Be-Ti co-doped wurtzite AlN with 8.33% Be and 8.33% Ti on the cation sites, σ = 0, Al<sub>40</sub>Be<sub>4</sub>Ti<sub>4</sub>N<sub>48</sub> SQS (one configuration), lowest path found for P reversal of 48 f.u., no constraint on the path by HSE06 on r2SCAN+rVV10 geometries (remark: not checked against measurements) -> polarization switching barrier 71.8 meV per formula unit
Mg,Mo-codoped polar orthorhombic ZrO<sub>2</sub> (Pca2₁) with 3.12% Mg and 3.12% Mo on the cation sites, σ = 0, Zr<sub>30</sub>MgMoO<sub>64</sub> SQS (one configuration), lowest path found for P reversal of 32 f.u., no constraint on the path by DFT-PBEsol (remark: not checked against measurements) -> polarization switching barrier 21.7 meV per formula unit
polar orthorhombic ZrO<sub>2</sub> (space group 29) with cation-site Ba at 6.25% and compensating O vacancies on 3.12% of the O sublattice, (111) thin film, -2% epitaxial strain, one Zr<sub>30</sub>Ba<sub>2</sub>O<sub>62</sub> SQS supercell, lowest unconstrained path found for ferroelectric switching of 32 f.u. by DFT-PBEsol (remark: not checked against measurements; the path passes a structure below both polar states) -> polarization switching barrier 19.4 meV per formula unit
polar orthorhombic (Pca21) ZrO2 with In on 6.25% of the cation sites and compensating vacancies on 1.56% of the O sites, (111) film at -2% biaxial strain, one quasi-random Zr30In2O63 cell, uniform polarization reversal with the polar and spacer layers swapping roles by DFT-PBEsol (remark: not checked against measurements) -> polarization switching barrier 27.7 meV per formula unit, end-point energy difference of the switching path (final minus initial) at fixed dopant arrangement 15.1 meV per formula unit, switched charge density along c divided by two (P<sub>s</sub>) 52.8 μC cm⁻²